gaseous InCl(OH)2, name: chlorodihydroxoindium by ωB97M-V//ωB97X-D3(BJ) => In 5s share of the extra electron's orbital in the relaxed anion 40 %, In 5p share of the extra electron's orbital in the relaxed anion 22 %, O 2p share of the extra electron's orbital in the relaxed anion 16 %, Cl 3p share of the extra electron's orbital in the relaxed anion 10 %, share of the extra electron's orbital in the relaxed anion that lies outside the free atoms' occupied shells 8 %, root-mean-square radius of the extra electron's orbital in the relaxed anion 2.0 Å